First-principles data

Crystal  Symmetry  Case  Theory  Remark  Result
threefold-coordinated Si atom bonded to two Si and one O, close to the interface of HfO2/SiO2 on Si(001)  -  0.5 Å into the Si from interface 4, the lower (001) face of Si against SiO2, total charge 0, reaction: Si-H + NH3 → Si-NH2 + H2  HSE06 hybrid DFT  one path at one site in one model; not checked against measurements  energy of the transition state relative to the neutral passivated site alone and NH3 in the gas 1.36 eV
4H-SiC (P63mc) doped with indium to 3.0×10²¹ cm⁻³ (6.25% of the carbon sites)  -  neutral impurity under periodic boundary conditions, hexagonal-layer site surrounded by 4 Si, site-symmetry group 3m, cell held at the undoped r2SCAN lattice, without spin-orbit coupling  LAK on r2SCAN geometries  not checked against measurements; another form is close in energy, and other methods may prefer it  calculated mean energy of the second-lowest majority-spin impurity band in the gap (above the valence band edge) 1.80 eV; calculated bottom of the second-lowest majority-spin impurity band in the gap (above the valence band edge) 1.39 eV; calculated top of the second-lowest majority-spin impurity band in the gap (above the valence band edge) 2.10 eV; filling of the second-lowest majority-spin impurity band in the gap 100 %; share on In of the second-lowest majority-spin impurity band in the gap 32 %; share on In's neighbors of the second-lowest majority-spin impurity band in the gap 25 %
gas-phase reaction LiCl → Li + Cl  -  -  ωB97M-V//PBE0-D3(BJ)  not checked against measurements  bond dissociation enthalpy at 298 K 471.3 kJ/mol; Gibbs energy of reaction at 298 K and 1 bar 444 kJ/mol; Gibbs energy of reaction at 500 K and 1 bar 425 kJ/mol; Gibbs energy of reaction at 700 K and 1 bar 406 kJ/mol
alpha-Si3N4  P31c  Au on Si's site, on the 6c site with 4 N neighbours at a mean 1.74 Å  r2SCAN with HSE06 band edges  spin-orbit coupling matters here, and is left out; less sure for a partly filled d or f shell; the host's gap may be too narrow  transition level above valence band (+1/0) 0.94 eV; transition level below conduction band (+1/0) 5.19 eV; transition level above valence band (0/-1) 2.02 eV; transition level below conduction band (0/-1) 4.11 eV; transition level above valence band (-1/-2) 2.87 eV; transition level below conduction band (-1/-2) 3.26 eV
HfZrO4  P-1  O-site N (N(O)), ordered alloy, Wyckoff 2i, site environment 1 Hf + 2 Zr + 1 O, d_avg = 2.20 Å  DD-RSH-CAM  a further charge may be stable; this method missed its lab check  highest stable charge 5 e; lowest stable charge -1 e
pair of neutral Cl and Ba atoms in vacuum  -  lowest state found, E(AB) − E(A) − E(B)  scalar-relativistic MP2  not checked against measurements  interaction energy (0.4 Å apart) 3038.3 eV; interaction energy (0.45 Å apart) 2214.2 eV; interaction energy (0.5 Å apart) 1662.0 eV; interaction energy (0.6 Å apart) 965.3 eV; interaction energy (0.7 Å apart) 585.2 eV; interaction energy (0.8 Å apart) 381.2 eV
amorphous InGaZnO4 quenched at 270 K/ps  -  O atom (bonded to 3 In at 2.01 to 2.08 Å), no defects, quench #2  LAK on r2SCAN geometries  such values missed their lab check; a learned potential made the glass  quadrupole coupling C_Q of ¹⁷O 5.18 MHz
W  Im-3m  B migration by the interstitial mechanism  r2SCAN+rVV10 + harmonic transition-state theory on rescaled r2SCAN geometries and vibrations  the same calculation in r2SCAN missed its lab check on diffusivities  log10 of the diffusivity in m²/s (100 °C) -29.7; log10 of the diffusivity in m²/s (400 °C) -19.4; log10 of the diffusivity in m²/s (800 °C) -14.6; activation energy of diffusion (Arrhenius slope at 400 °C) 1.72 eV; log10 of the diffusion prefactor D0 in m²/s (400 °C) -6.5
A-La2O3  -  Al-vacancy pair (Al(La)–Vac(O)), ground-state structure at each charge state q  HSE06 hybrid DFT  the supercell may bias an open shell's anisotropy; not checked against measurements  change in formation energy at a hydrostatic volume change of -1.5% (charge +1, Fermi level at the valence band top) -31 meV; change in formation energy at a hydrostatic volume change of +1.5% (charge +1, Fermi level at the valence band top) 8 meV; change in formation energy at -2% biaxial strain in the (001) plane (charge +1, Fermi level at the valence band top) -417 meV; change in formation energy at +2% biaxial strain in the (001) plane (charge +1, Fermi level at the valence band top) 363 meV; change in formation energy at -1% strain under uniaxial stress along [100] in the most favourable orientation (charge +1, Fermi level at the valence band top) -26 meV; change in formation energy at +1% strain under uniaxial stress along [100] in the most favourable orientation (charge +1, Fermi level at the valence band top) -6 meV
interstitial hydrogen in amorphous indium gallium zinc oxide (In:Ga:Zn = 3:2:1)  -  mean over 3 sites with 1 In around the site, Fermi level at the conduction band minimum, against ½H2  HSE06 hybrid DFT  a learned potential made the glass; not checked against measurements  formation energy (charge -1, counting only the hydride at -1) 1.30 eV
amorphous SiO2 with a surface Si-CH3 density of 4.1 nm⁻²  -  Cl atom (in ClF, which has no bond to the surface; bonded to F) of reacted ClF3 (split into ClF (with no bond to the surface), CH3F (with CH3 from the slab, with no bond to the surface) and F (on Si)), adsorbed at a surface density of 0.69 × 10¹⁴ per cm²  HSE06 ΔSCF on r2SCAN+rVV10 geometries  its lab check passed, but had no case like this; one small patch, and a learned potential made the glass; other products may be lower; less sure, as electrons probably drifted into a level that the hole pulls down; a charge-transfer final state, so the main line may lie higher  core-level Cl 2p3/2 binding energy (from the vacuum level of the adsorbate-free surface, calibrated to one measured line) 207.14 eV
Hf(NEt2)4 adsorbed on hydroxylated monoclinic ZrO2(-111), with 4.5 bridging OH per nm²  -  molecularly adsorbed at 0.56 per nm²  HSE06-D3//r2SCAN+rVV10  not checked against measurements; at best metastable, as a reacted form is lower in r2SCAN+rVV10  adsorption energy (negative if bound) -2.05 eV
polar o-HfO2 with 6.25% of the cations replaced by Y and 1.56% of the O sites left vacant as compensation  -  (111)-oriented film, ε = +3% (biaxial), one Hf30Y2O63 special quasirandom structure, monodomain, x1 along the long cell axis, x3 along P referenced to fluorite  r2SCAN meta-GGA  not checked against measurements; functionals disagree widely  piezoelectric constant d33,f of a clamped film (along its normal) 0.65 pm/V
amorphous WO3 with 4.1 × 10¹⁴ OH/cm² (model of W native oxide)  -  reaction O-H* + Hf(NEtMe)4 → O-Hf(NEtMe)3* + HNEtMe (Hf(NEtMe)4 = tetrakis(ethylmethylamido)hafnium), 1.46 nm² supercell, gas pressure 10 Pa  transition-state theory on rev-vdW-DF2//r2SCAN+rVV10  not checked against measurements; an upper limit; one patch of a glass that a learned potential made  Arrhenius activation energy of desorption of the gaseous product (250 °C) 0.71 eV; log10 of the rate constant of desorption of the gaseous product in s⁻¹ (250 °C) 12.3
W5Si3  I4/mcm  Si self-interstitial (Si(i))  r2SCAN + dilute-defect thermodynamics  not checked against measurements  effective formation energy at low temperature (stoichiometric crystal) 5.48 eV
an isolated pair of neutral Ca and Co atoms  -  lowest electronic state found  scalar-relativistic r2SCAN  -  highest occupied orbital energy (0.5 Å apart) -3.17 eV; highest occupied orbital energy (0.6 Å apart) -2.66 eV; highest occupied orbital energy (0.7 Å apart) -3.03 eV; highest occupied orbital energy (0.8 Å apart) -3.20 eV; highest occupied orbital energy (0.9 Å apart) -3.29 eV; highest occupied orbital energy (1 Å apart) -3.23 eV
gas-phase addition of SiH4 to VOCl3 to form V(SiH3)(OH)Cl3  -  -  ωB97M-V//ωB97X-D3(BJ)  -  Eckart tunneling factor at the highest transition state (100 °C) 6.4; Eckart tunneling factor at the highest transition state (200 °C) 2.7; Eckart tunneling factor at the highest transition state (300 °C) 1.9; Eckart tunneling factor at the highest transition state (400 °C) 1.6
MoO2Cl2 adsorbed on the O-precovered (12.1 nm⁻²), Si-terminated (112) surface of tetragonal MoSi2  -  1.24 nm² surface supercell  rev-vdW-DF2  this method missed its lab check on clean surfaces; the surface itself rearranges; an adsorbed state may be short-lived; it may split as it lands; the layer has a lower arrangement that the search missed; may include a further rebuilding of the surface; it binds differently on the clean surface  change in adsorption energy from the clean surface (positive if weaker) 1.59 eV
clean 2×1-reconstructed Si(001) surface  -  band of the umbrella of SiH3 bonded to Sn (one mode per cell) at the reacting site after the step SiH4(g) → SiH3* + H* (at the two atoms of one dimer (bare Si and bare Sn)), 2.4 nm² supercell  DFT (PBEsol)  not checked against measurements; the product may have lower forms  infrared intensity (per cell, field normal to the surface) 140 km/mol
diamond (C)  -  Sc on a lattice site (Sc(C))  r2SCAN with HSE06 band edges  this method missed its lab check  lowest stable charge -1 e
amorphous Ga2O3  -  Ga atom (neighbours O at 1.86, 1.86 and 1.92 Å; nearest metal Ga at 2.76 Å; 2.95 Å from the defect) with the most spin in its sphere at an O vacancy holding one H (charge 0; as H on metal; the missing O was bonded to 3 Ga; nearest metals Ga at 1.9 Å, Ga at 2.0 Å, Ga at 3.0 Å, Ga at 3.0 Å and Ga at 3.0 Å)  LAK on r2SCAN geometries  a learned potential made the glass; this form is never the stable one in HSE06  net s spin on the atom (in its PAW sphere) 0.179 electrons; net p spin on the atom (in its PAW sphere) 0.118 electrons; net d spin on the atom (in its PAW sphere) 0.004 electrons
gas-phase reaction TaBr5 + H2 → TaHBr4 + HBr  -  -  PBE0-D3(BJ)  -  magnitude of the transition state's imaginary frequency 72 cm-1; H-H distance in the transition state (breaking bond) 1.272 Å; Ta-Br distance in the transition state (breaking bond) 3.184 Å; Br-H distance in the transition state (forming bond) 1.512 Å; Ta-H distance in the transition state (forming bond) 1.782 Å
oxygen replacing one host atom in the outermost plane of the copper (110) surface  -  O shifts off the site during geometry optimization  BEEF-vdW on rescaled rev-vdW-DF2 geometries  the same calculation in rev-vdW-DF2 missed its lab check on pure metals; metastable, as the impurity lies lower away from the site  substitution energy (O taken from gaseous H2O minus H2, Cu returned to solid Cu) 1.26 eV; segregation energy (from the like site 3.7 Å deep, negative if this site is favored) -1.28 eV
alpha-Al2O3  -  Al-site Hf (Hf(Al)), charge state +1  r2SCAN + T-matrix  not checked against measurements; the defect's scattering is probably a little low; a weak resonance can come from the cell's size  resonant phonon-scattering frequency 3.5 THz
amorphous-phase HfO2  -  reaction Hf-O + H2 → Hf-H + H-O of one molecule with one Hf-O bond, reaction at one typical 2 Å bond, where the attacked Hf has 5 O ligands and the departing O binds 4 Hf at 102°, 108° and 123° to that bond  r2SCAN+rVV10  a learned potential made the glass; other bonds change too  zero-point correction to the energy of the molecule beside the bond before it reacts (relative to the free gas and the empty glass) 0.24 eV
InAl7N8  Cm  Si on In's site, an ordered alloy  r2SCAN meta-GGA  -  Bader charge of the Si atom (defect charge +1) 3.15 e
the Σ17 (530)[001] symmetric tilt grain boundary in rock-salt TiN  -  -  r2SCAN meta-GGA  not checked against measurements  grain boundary energy 2.169 J/m²; excess volume per area 0.52 Å
a free-standing (101) film of 6 cation layers cut from tetragonal (P42/nmc) HfO2  -  indexed on a 3.6 × 3.6 × 5.2 Å cell, bare, doped with 1 Nb for Hf and 1 N for O per 45 Å² cell, dopants in the outermost cation layer  one-shot HSE06 on r2SCAN+rVV10 orbitals and geometries  not checked against measurements; the doped film is only metastable  solution energy (taking up monoclinic NbON and giving off monoclinic HfO2) 0.228 eV per Nb
solid C20H40Cl2N4Si2 (SMILES CC(C)(C)N1C=CN(C(C)(C)C)[Si]1(Cl)[Si]1(Cl)N(C(C)(C)C)C=CN1C(C)(C)C)  -  molecular crystal in the P21/c structure, primitive cell of 4 formula units  r2SCAN-D4//rev-vdW-DF2  the same calculation in rev-vdW-DF2 missed its lab check on differences between like compounds  static sublimation energy (no vibrations) 118.7 kJ/mol; sublimation enthalpy at 298 K (estimated as the static energy minus 2RT) 113.8 kJ/mol; D4 dispersion part of the static sublimation energy 88.0 kJ/mol
OSG (SiCOH) with a Si-CH2-Si to Si-O-Si ratio of 1:3 (Si32C16O48H32 cell)  -  reaction Si-C + H2O → Si-OH + H-C of one molecule with one Si-C bond, one bond chosen for a low TS, 1.84 Å long, coordination 2 O + 2 C at the attacked Si and 2 H + 2 Si at the leaving C, angles to the bond at that C 105°, 113°, 122°  r2SCAN+rVV10  this method missed its lab check on reaction energies; the glass is a bond-switching model  free energy of reaction (each gas at 1 bar, 25 °C) -0.05 eV; free energy of reaction (each gas at 1 bar, 400 °C) 0.57 eV; free energy of reaction (each gas at 1 bar, 900 °C) 1.36 eV
O-deficient Sn-doped monoclinic ZrO2 (P21/c), 3.12% of cations replaced by Sn and 1.56% of O sites vacant without charge compensation  -  zero stress, one Zr31SnO63 special quasirandom structure (SQS)  HSE06 on r2SCAN+rVV10 geometries  not checked against measurements  energy relative to the polar Pca21 phase -46.6 meV per formula unit
WSi2  I4/mmm  random distribution of tungsten vacancies, 17% of W sites, equivalent to 5.8 per 100 total lattice sites  DFT (PBEsol)  -  density 8.75 g/cm³; volume change from the perfect crystal with as many sites (uncertain by 0.5 points or more) -1.5 %